{"compound": "rearranged variant of OH/a-InGaZnO₄ after 5.2 Cl-for-OH substitutions per nm²", "system": "1.16 nm² cell", "method": "HSE06//r²SCAN+rVV10", "remark": "a rebuilt layer, which a real surface needn't reach; one patch of a glass that a learned potential made", "valence band maximum of the slab's upper half relative to vacuum [eV]": -8.23, "lowest unoccupied state in the upper half of the slab, referenced to the vacuum level [eV]": -4.91}